First-principles data

Formula  Space group  Functional  Remark  WO3–MoO3 mixing energy (Pm-3m endmembers as reference) [meV per atom]
Mo2WO9  P-3m1  DFT (PBEsol)  doubtful: the cell and its end members may not have kept one structure  1.790
Mo3WO12  Im-3m  DFT (PBE)  doubtful: the cell and its end members may not have kept one structure  1.237
MoW2O9  P-3m1  DFT (PBE)  doubtful: it includes the strain energy of another functional's geometry  1.544
MoWO6  P4/mmm  RPBE  doubtful: it includes the strain energy of another functional's geometry  1.394